Compound & Space group & Theory & Remark & Result \\
\hline
Ga1 Mn7 N2 & P4/mmm, #123 & r2SCAN meta-GGA & metallic, and in good metals electrons carry most of the heat & bulk over shear modulus 1.53; longitudinal sound speed 5.92 km/s; transverse sound speed 3.50 km/s; mean sound speed 3.88 km/s; Debye temperature 498 K; minimum lattice thermal conductivity 1.3 W/(m K) \\
Cl6 Np1 Rb1 Sr1 & P-31c, #163 & r2SCAN+rVV10 & - & sizes of spin moments (with spin-orbit coupling, Np) 3.56 μB \\
cadmium mercury tetrathiocyanate & I-4, #82 & r2SCAN meta-GGA & - & mean Bader basin volume (Hg) 23.0 Å³; mean Bader basin volume (Cd) 17.8 Å³; mean Bader basin volume (C) 11.5 Å³; mean Bader basin volume (N) 20.9 Å³; mean Bader basin volume (S) 28.8 Å³ \\
C26H20N2O8 & P-1 & r2SCAN+rVV10 & - & bulk modulus 16 GPa \\
Ga2 Ni1 Ti6 & P-62m, #189 & r2SCAN meta-GGA & - & nearest neighbours (Ti–Ni) 2.43 Å; nearest neighbours (Ti–Ga) 2.73 Å \\
Mn1 O6 Te1 Tl2 & P-31c, #163 & r2SCAN+U+rVV10 & - & electron mass (in the ab plane) 1.4 m_e; electron mass (along c) 1.8 m_e \\
KInVCl6 & P-31c & HSE06 hybrid DFT & - & calculated least direct gap 2.99 eV \\
Ca2 Ga4 Pt1 Zn3 & P-4m2, #115 & r2SCAN meta-GGA & - & reflectance (450 nm) 52 %; reflectance (550 nm) 61 %; reflectance (633 nm) 72 %; reflectance (650 nm) 73 % \\